Sc$_3$RhPt$_2$ (space group Cmmm, no. 65) by r²SCAN -> average volume per atom 17.3 Å³/atom
Li$_4$VO$_4$F (space group Cc, no. 9) by r²SCAN -> energy above the ground-state hull 41 meV/atom, cohesive energy E$_c$ 4.96 eV/atom, mass density 2.44 g/cm3
NdDyCr$_2$O$_8$ (space group F222, no. 22) by r2SCAN+U -> average volume per atom 13.7 Å³/atom
K3InSe3 (space group C2/m) by r2SCAN+rVV10 shifted to the HSE06 gap -> n(0) 2.01, clamped-ion dielectric permittivity ε(∞) 4.05, n at 589 nm 2.12, long-wavelength Δn 0.092, birefringence at a wavelength of 589 nm 0.116, Abbe number 12
Li$_2$In$_2$Te$_3$S (space group C2, no. 5) by HSE -> calculated smallest direct band-gap energy E$_g$,dir 2.28 eV, calculated E$_g$^SOC 2.11 eV, calculated E$_g$^dir (with SOC) 2.11 eV
TiNb2 (space group C2/m) by r²SCAN -> titanium 3d occupation number per atom 2.8, centroid of the occupied Ti 3d PDOS (E$_F$ = 0) -1.35 eV, niobium 4d occupation number per atom 4.4, centroid of the occupied Nb 4d PDOS (E$_F$ = 0) -1.66 eV
Rb$_3$PaSe$_4$ (space group Cmmm, no. 65) by r2SCAN+rVV10 -> c-axis hole mass m$_h$,c 0.97 m₀, b-axis hole mass m$_h$,b 1.2 m₀, m$_h$* along a 1.4 m₀
Ca$_6$Si$_2$ON (space group Fm-3m, no. 225) by r²SCAN -> E$_f$ -1.22 eV/atom